[r2SCAN] cubic Nb (niobium metal) (space group Im-3m), freestanding 1.17-nm-thick (110)-oriented thin film, 5-atomic-layer slab, ordered N adsorption on the top side at a coverage of 6.4 × 10¹⁴ atoms/cm² (remark: magnetic here, unlike the bulk, perhaps spuriously): adsorbate height h_N measured from the film's topmost atom = 0.71 Å, shortest N–Nb adsorbate–substrate distance = 1.96 Å